First-principles data

[LDA] ZrSeF2 in P4/mmm, no. 123, neutral zirconium vacancy (V_Zr), vs. pure elements, 32 atoms/cell (remark: doubtful: it includes the strain energy of another functional's geometry): E_form = 5.5 eV
[GGA-PBE] dipotassium tetrabromopalladate in P4/mmm, no. 123 (remark: doubtful: it includes the strain energy of another functional's geometry): ΔEf = -1.3 eV/atom [experiment: formation enthalpy -938.1 kJ/mol (298 K)]
[SevenNet-l3i5 (machine-learned potential)] ordered Ge0.375Si0.625 in Cm, no. 8, neutral germanium vacancy (V_Ge) (site 3 of 3), Ge-rich limit, 32-atom supercell: E_form = 2.3 eV
[GGA-PBE] Rb2PtS2 (100) surface in Immm, no. 71, film thickness 7.4 Å: surface energy per unit area = 0.8 J/m^2